Simulation summary

A (221) slab of Cu2HgSiTe3Se in Cm was studied in HSE06, as a correction to r²SCAN+rVV10 (remark: about 0.4 eV less on a face of like energy; a learned potential puts a cut that couldn't be used 0.07 J/m² lower), where its ionization potential from the HSE06 hybrid functional equals 5.29 eV and its electron affinity χ of the lowest-energy surface calculated with HSE06 equals 4.59 eV.